Calculated properties

DFT-HSE06 gives a (10-10)-oriented surface of Ti<sub>2</sub>Rh<sub>3</sub>Cu (space group P-3m1, trigonal) (11.1 Å thick layer) (remark: doubtful: it includes the strain energy of another functional's geometry) a γ<sub>surf</sub> of 2.43 J/m^2.